r²SCAN predicts that Ti2AlC in R-3m has a CIELAB lightness of 77, a redness (a*) of 0.00, a b* value of 1 and a metric chroma C*ab of 1.
r²SCAN gives Rh4SnSb3 in Pm a CIELAB lightness of 77, a redness (a*) of 0.00, a b* value of 5 and a metric chroma C*ab of 5.
r²SCAN+rVV10 predicts that In5Te6 in C2/m has a CIELAB lightness of 72, a redness (a*) of -4, a b* value of -10 and a metric chroma C*ab of 10.
r²SCAN predicts that FeAl2 in Cmcm has a CIELAB lightness of 75, a redness (a*) of 0.00, a b* value of -1 and a metric chroma C*ab of 1.
r²SCAN predicts that La2Ni4Ge3As in P4mm has a CIELAB lightness of 72, a redness (a*) of 2, a b* value of 5 and a metric chroma C*ab of 6.
r²SCAN+U predicts that NiPtO4 in I41md has a CIELAB lightness of 53, a redness (a*) of 11, a b* value of -4 and a metric chroma C*ab of 12.
r²SCAN predicts that NaSr2 in I4/mmm has a CIELAB lightness of 88, a redness (a*) of 1, a b* value of 6 and a metric chroma C*ab of 6.
r²SCAN gives LaMg2PtAu in I4mm a CIELAB lightness of 84, a redness (a*) of -3, a b* value of 16 and a metric chroma C*ab of 16.
r²SCAN+rVV10 predicts that gadolinium monotelluride in Fm-3m has a CIELAB lightness of 61, a redness (a*) of 19, a b* value of 32 and a metric chroma C*ab of 37.
r²SCAN gives Ba2PtAg3Sn4 in P-4m2 a CIELAB lightness of 74, a redness (a*) of 10, a b* value of 3 and a metric chroma C*ab of 11.
r²SCAN gives ZrCu3 in Fm-3m a CIELAB lightness of 69, a redness (a*) of 12, a b* value of -10 and a metric chroma C*ab of 16.
r²SCAN+rVV10 predicts that Sr4P3 in I-43d has a CIELAB lightness of 51, a redness (a*) of 1, a b* value of -20 and a metric chroma C*ab of 20.
r²SCAN gives Ir2B in P63/mmc a CIELAB lightness of 82, a redness (a*) of -4, a b* value of 3 and a metric chroma C*ab of 5.
r²SCAN gives Mn2Fe3Zn in P4/mmm a CIELAB lightness of 82, a redness (a*) of 0.00, a b* value of 3 and a metric chroma C*ab of 3.
r²SCAN gives Ca3Pd2Ga7 in R-3m a CIELAB lightness of 82, a redness (a*) of -1, a b* value of 8 and a metric chroma C*ab of 8.
r²SCAN gives YPd14Sn in P4/mmm a CIELAB lightness of 81, a redness (a*) of 2, a b* value of 3 and a metric chroma C*ab of 4.